Within r2SCAN-D4//ωB97X-D3(BJ), the electron-induced heterolytic cleavage Nb(O)H2 → Nb(O)H⁺ + H⁻ in the gas phase (remark: not checked against measurements) is found to have a thermochemical threshold energy at 0 K of 9.86 eV.
Within B2GP-PLYP-D3(BJ)//ωB97X-D3(BJ), the gas-phase dissociative electron attachment e⁻ + Ta(SiH3)F4 → Ta(SiH3)F3⁻ + F (remark: not checked against measurements) is found to have a thermochemical threshold energy at 0 K of 4.59 eV.